AlScP2 (space group P3m1) by DFT (LDA) => atomic volume 22.4 Å^3/atom
CdMgS2 (space group I-42d) by DFT-PBEsol => formation energy from the elements -1.03 eV/atom
La4FeCuO8 (space group Cmmm), +0.8% biaxial strain in the (010) plane by DFT-PBEsol => atomic volume 14.2 Å^3/atom
LaAlLu2O6 (space group Amm2) by DFT-PBE (remark: doubtful) => directionally averaged hole effective mass (harmonic mean) 2.563 mₑ
NaBiS2 (space group I41/amd), +2% biaxial strain in the (001) plane by DFT-r2SCAN => me* 0.16 mₑ
alpha-SnS (space group Pnma) by r2SCAN+rVV10 => calculated minimum direct band gap 1.264 eV [experiment: smallest direct gap 1.3 eV (orthorhombic, bulk)]
CaSrAsCl (space group Pmmm) by rev-vdW-DF2 (remark: without LO-TO splitting) => maximum zone-center phonon frequency (no LO-TO splitting) 231 cm-1
Sn2Si4C5Ge (space group P3m1), (0001)-plane biaxial strain: -1% by rev-vdW-DF2 => density of states N(E) averaged over approximately EF ± 0.4 eV 0.149 states/eV per atom, strain energy Es 3.490 meV per atom, direction-averaged in-plane stress σip (positive for tension) -4.009 GPa
BiRuO3 (space group R3c), +3% biaxial strain in the (0001) plane by DFT-PBE => density of states N(E) averaged over approximately EF ± 0.2 eV 0.699 states/eV per atom, strain energy Es 21.61 meV per atom, direction-averaged in-plane stress σip (positive for tension) 9.396 GPa
Sb2Te3 (space group R-3m), -1.5% biaxial strain in the (0001) plane by PBE+D3(BJ) => lattice parameter a 4.210 angstrom, c 30.30 angstrom, mass density 6.709 g/cm³, average nearest-neighbor distance ⟨dNN⟩ 3.021 angstrom, shortest Sb–X distance (X in the first shell) 2.991 angstrom, longest Sb–X distance (X = first-shell neighbor) 3.138 angstrom [experiment: unstrained Sb2Te3 (rhombohedral, R-3m): density 6.5 g/cm³; unstrained Sb2Te3 (tellurantimony, tellurobismuthite type, R-3m): a = 4.25, c = 30.4 Å]
Hf3PtSi4 (space group Pm) by MACE-MPA-0 (machine-learned potential) => modulus of rigidity (Hill average) 26.67 GPa, Hill-averaged Young's modulus 74.53 GPa
TiZrMg2O6 (space group P4/mmm) by DFT-r2SCAN => calculated minimum direct band gap 1.685 eV
Zr2SrBaO6 (space group Pmm2), uniaxial ε_[001] = +2.4%, ε⊥ = 0 by DFT (LDA) => average nearest-neighbor distance ⟨dNN⟩ 2.187 angstrom, shortest Zr–X distance (X in the first shell) 2.030 angstrom, longest Zr–X distance (X = first-shell neighbor) 2.215 angstrom
V2Zr2GeSi (space group P4mm) by DFT-PBEsol => formation energy from the elements -0.78 eV/atom
Bi2Mg2Ba (space group P-3m1) by PBE+D3(BJ) => calculated minimum direct band gap 0.571 eV
FeMnKF6 (space group C2/c) by DFT-r2SCAN => magnetic moment per atom 0.00 μB per atom